Computed values

bromellite (beryllium monoxide), Ce incorporated on the Be sublattice (Ce(Be)) | r2SCAN with HSE06 band edges (remark: an unsure finite-size correction; not checked against measurements) | zero-phonon line (ZPL) for electron capture at q = +2: 6.32 eV | E_rel (e⁻ capture at q = +2): 1.01 eV | average phonon energy ⟨ħω⟩ for electron trapping at a defect of charge +2: 109 meV | Huang–Rhys factor S (lower bound, electron capture, q = +2): 9.3 | classical ΔEb for nonradiative electron capture at charge +2: 6.98 eV | emission FWHM at room temperature for electron capture in charge state +2: 0.79 eV
ordered Ga0.875Al0.125As (#216), Ti incorporated on the Al sublattice (Ti(Al)), alloy with ordered site occupancies | r2SCAN with HSE06 band edges (remark: this method missed its lab check on levels) | zero-phonon line (ZPL) for electron capture at q = +1: 0.87 eV | E_rel (e⁻ capture at q = +1): 0.08 eV | emission FWHM at room temperature for electron capture in charge state +1: 0.15 eV
inverse spinel O4SnZn2 (P4122, No. 91), Er-for-Sn substitution | DD-RSH-CAM (remark: a charge may not be stable; this method missed its lab check on levels) | zero-phonon line (ZPL) for electron capture at q = 0: 2.90 eV | E_rel (e⁻ capture at q = 0): 1.54 eV | average phonon energy ⟨ħω⟩ for electron trapping at a defect of charge 0: 42 meV | Huang–Rhys factor S (lower bound, electron capture, q = 0): 36.5 | classical ΔEb for nonradiative electron capture at charge 0: 0.30 eV | PL peak position for radiative electron capture by the 0 charge state: 1.36 eV
ordered Ga0.5Al0.5Sb (#115), Bi incorporated on the Ga sublattice (Bi(Ga)), alloy with ordered site occupancies | HSE | zero-phonon line (ZPL) for electron capture at q = +1: 0.61 eV | E_rel (e⁻ capture at q = +1): 0.08 eV | PL peak position for radiative electron capture by the +1 charge state: 0.52 eV | emission FWHM at room temperature for electron capture in charge state +1: 0.15 eV
ordered AlSb0.5As0.5 (#115), Mn in an interstitial position (Mn(i)), alloy with ordered site occupancies | r2SCAN+rVV10 with HSE06 band edges (remark: a lower state may be missing) | ZPL position for hole capture by a center of charge +1: 0.75 eV | lattice reorganization energy λ (h⁺ capture, initial q = +1): 0.17 eV | mean phonon energy of the q → q + 1 hole-capture transition with q = +1: 34 meV | S (Huang–Rhys, lower bound) for h⁺ capture at q = +1: 5.0 | classical hole capture barrier from the configuration coordinate diagram (initial charge +1): 0.50 eV | photoluminescence linewidth at room temperature for recombination of a valence-band hole with the defect in charge state +1: 0.24 eV
trigonal lithium metaniobate, Sc incorporated on the Li sublattice (Sc(Li)) | DD-RSH-CAM | ZPL position for hole capture by a center of charge +1: 5.15 eV | lattice reorganization energy λ (h⁺ capture, initial q = +1): 0.84 eV | mean phonon energy of the q → q + 1 hole-capture transition with q = +1: 95 meV | S (Huang–Rhys, lower bound) for h⁺ capture at q = +1: 8.9 | classical hole capture barrier from the configuration coordinate diagram (initial charge +1): 5.54 eV | peak emission energy Eem for hole capture at charge +1 (if radiative): 4.31 eV
zinc blende ZnS, B incorporated on the S sublattice (B(S)) | HSE | ZPL position for hole capture by a center of charge -1: 1.75 eV | lattice reorganization energy λ (h⁺ capture, initial q = -1): 0.59 eV | mean phonon energy of the q → q + 1 hole-capture transition with q = -1: 30 meV | S (Huang–Rhys, lower bound) for h⁺ capture at q = -1: 19.6 | classical hole capture barrier from the configuration coordinate diagram (initial charge -1): 0.57 eV | peak emission energy Eem for hole capture at charge -1 (if radiative): 1.16 eV
ordered Mg0.75Cd0.25Te (#215), Y incorporated on the Cd sublattice (Y(Cd)), alloy with ordered site occupancies | r2SCAN+rVV10 with HSE06 band edges + a polaron self-interaction correction (remark: this method missed its lab check on levels) | ZPL position for hole capture by a center of charge 0: 2.58 eV | lattice reorganization energy λ (h⁺ capture, initial q = 0): 0.18 eV | mean phonon energy of the q → q + 1 hole-capture transition with q = 0: 29 meV | S (Huang–Rhys, lower bound) for h⁺ capture at q = 0: 6.2 | classical hole capture barrier from the configuration coordinate diagram (initial charge 0): 7.83 eV | photoluminescence linewidth at room temperature for recombination of a valence-band hole with the defect in charge state 0: 0.24 eV
rhombohedral BaTiO3 (R3m), Ni on Ba's site | DD-RSH-CAM (remark: this method missed its lab check on levels) | zero-phonon line (ZPL) for electron capture at q = +1: 4.13 eV | E_rel (e⁻ capture at q = +1): 1.37 eV | average phonon energy ⟨ħω⟩ for electron trapping at a defect of charge +1: 69 meV | Huang–Rhys factor S (lower bound, electron capture, q = +1): 19.8 | classical ΔEb for nonradiative electron capture at charge +1: 1.40 eV | PL peak position for radiative electron capture by the +1 charge state: 2.77 eV
fluorite calcium difluoride, Nb incorporated on the Ca sublattice (Nb(Ca)) | DD-RSH-CAM | ZPL position for hole capture by a center of charge +1: 7.36 eV | lattice reorganization energy λ (h⁺ capture, initial q = +1): 2.21 eV | mean phonon energy of the q → q + 1 hole-capture transition with q = +1: 55 meV | S (Huang–Rhys, lower bound) for h⁺ capture at q = +1: 40.2 | classical hole capture barrier from the configuration coordinate diagram (initial charge +1): 3.01 eV | peak emission energy Eem for hole capture at charge +1 (if radiative): 5.16 eV
1T-HfS2 (P-3m1), vanadium (V, which isn't a vacancy) on Hf's site | HSE (remark: this method missed its lab check on levels) | zero-phonon line (ZPL) for electron capture at q = 0: 1.47 eV | E_rel (e⁻ capture at q = 0): 0.47 eV | average phonon energy ⟨ħω⟩ for electron trapping at a defect of charge 0: 37 meV | Huang–Rhys factor S (lower bound, electron capture, q = 0): 12.9 | classical ΔEb for nonradiative electron capture at charge 0: 0.53 eV | PL peak position for radiative electron capture by the 0 charge state: 1.00 eV
ordered Sc0.125Al0.875N (#8), Ce incorporated on the Sc sublattice (Ce(Sc)), alloy with ordered site occupancies | DD-RSH-CAM (remark: not checked against measurements) | ZPL position for hole capture by a center of charge 0: 3.55 eV | lattice reorganization energy λ (h⁺ capture, initial q = 0): 0.93 eV | mean phonon energy of the q → q + 1 hole-capture transition with q = 0: 85 meV | S (Huang–Rhys, lower bound) for h⁺ capture at q = 0: 10.9 | classical hole capture barrier from the configuration coordinate diagram (initial charge 0): 1.85 eV | peak emission energy Eem for hole capture at charge 0 (if radiative): 2.62 eV
ordered Mg0.5Zn0.5O (#26), Mn incorporated on the Zn sublattice (Mn(Zn)), alloy with ordered site occupancies | DD-RSH-CAM (remark: this method missed its lab check on levels) | zero-phonon line (ZPL) for electron capture at q = +1: 3.37 eV | E_rel (e⁻ capture at q = +1): 1.64 eV | average phonon energy ⟨ħω⟩ for electron trapping at a defect of charge +1: 83 meV | Huang–Rhys factor S (lower bound, electron capture, q = +1): 19.9 | classical ΔEb for nonradiative electron capture at charge +1: 0.46 eV | PL peak position for radiative electron capture by the +1 charge state: 1.73 eV
α-germanium(II) selenide, Sc incorporated on the Ge sublattice (Sc(Ge)) | r2SCAN+rVV10 with HSE06 band edges (remark: this method missed its lab check on levels) | ZPL position for hole capture by a center of charge -1: 1.11 eV | lattice reorganization energy λ (h⁺ capture, initial q = -1): 0.56 eV | mean phonon energy of the q → q + 1 hole-capture transition with q = -1: 15 meV | S (Huang–Rhys, lower bound) for h⁺ capture at q = -1: 37.3 | classical hole capture barrier from the configuration coordinate diagram (initial charge -1): 0.13 eV | photoluminescence linewidth at room temperature for recombination of a valence-band hole with the defect in charge state -1: 0.41 eV
ordered Ga0.75Al0.25P (#215), Ta incorporated on the Ga sublattice (Ta(Ga)), alloy with ordered site occupancies | r2SCAN with HSE06 band edges | zero-phonon line (ZPL) for electron capture at q = +1: 1.27 eV | E_rel (e⁻ capture at q = +1): 0.11 eV | emission FWHM at room temperature for electron capture in charge state +1: 0.18 eV
rhombohedral perovskite lanthanum aluminium oxide, Be incorporated on the La sublattice (Be(La)) | DD-RSH-CAM (remark: a charge may not be stable; this method missed its lab check on levels) | zero-phonon line (ZPL) for electron capture at q = 0: 4.97 eV | E_rel (e⁻ capture at q = 0): 1.38 eV | average phonon energy ⟨ħω⟩ for electron trapping at a defect of charge 0: 65 meV | Huang–Rhys factor S (lower bound, electron capture, q = 0): 21.3 | classical ΔEb for nonradiative electron capture at charge 0: 2.34 eV | PL peak position for radiative electron capture by the 0 charge state: 3.59 eV
magnesium aluminium oxide spinel, Pb incorporated on the Mg sublattice (Pb(Mg)) | HSE | zero-phonon line (ZPL) for electron capture at q = +1: 3.86 eV | E_rel (e⁻ capture at q = +1): 1.14 eV | average phonon energy ⟨ħω⟩ for electron trapping at a defect of charge +1: 92 meV | Huang–Rhys factor S (lower bound, electron capture, q = +1): 12.4 | classical ΔEb for nonradiative electron capture at charge +1: 1.63 eV | PL peak position for radiative electron capture by the +1 charge state: 2.72 eV
FeSi-type RuSi (P213), interstitial Mn | DD-RSH-CAM (remark: an unsure finite-size correction; a lower state may be missing; a charge may not be stable; this method missed its lab check on levels) | ZPL position for hole capture by a center of charge -1: 0.24 eV
ordered Ga0.125Al0.875N (#8), K incorporated on the Ga sublattice (K(Ga)), alloy with ordered site occupancies | HSE | zero-phonon line (ZPL) for electron capture at q = -1: 3.05 eV | E_rel (e⁻ capture at q = -1): 0.91 eV | average phonon energy ⟨ħω⟩ for electron trapping at a defect of charge -1: 73 meV | Huang–Rhys factor S (lower bound, electron capture, q = -1): 12.4 | classical ΔEb for nonradiative electron capture at charge -1: 1.27 eV | PL peak position for radiative electron capture by the -1 charge state: 2.14 eV
zinc blende Ge0.5Si0.5, Ta incorporated on the Si sublattice (Ta(Si)) | HSE | ZPL position for hole capture by a center of charge -1: 0.67 eV | lattice reorganization energy λ (h⁺ capture, initial q = -1): 0.08 eV | mean phonon energy of the q → q + 1 hole-capture transition with q = -1: 31 meV | S (Huang–Rhys, lower bound) for h⁺ capture at q = -1: 2.7 | classical hole capture barrier from the configuration coordinate diagram (initial charge -1): 1.05 eV | peak emission energy Eem for hole capture at charge -1 (if radiative): 0.59 eV
trigonal yttrium oxide fluoride, Pd in an interstitial position (Pd(i)) | r2SCAN with HSE06 band edges (remark: a lower state may be missing) | zero-phonon line (ZPL) for electron capture at q = +1: 3.36 eV | E_rel (e⁻ capture at q = +1): 1.10 eV | average phonon energy ⟨ħω⟩ for electron trapping at a defect of charge +1: 57 meV | Huang–Rhys factor S (lower bound, electron capture, q = +1): 19.2 | classical ΔEb for nonradiative electron capture at charge +1: 1.16 eV | emission FWHM at room temperature for electron capture in charge state +1: 0.66 eV
YAG (yttrium aluminium garnet), Co incorporated on the Y sublattice (Co(Y)) | DD-RSH-CAM (remark: this method missed its lab check on levels) | zero-phonon line (ZPL) for electron capture at q = 0: 5.32 eV | E_rel (e⁻ capture at q = 0): 1.32 eV | average phonon energy ⟨ħω⟩ for electron trapping at a defect of charge 0: 72 meV | Huang–Rhys factor S (lower bound, electron capture, q = 0): 18.5 | classical ΔEb for nonradiative electron capture at charge 0: 3.02 eV | PL peak position for radiative electron capture by the 0 charge state: 4.00 eV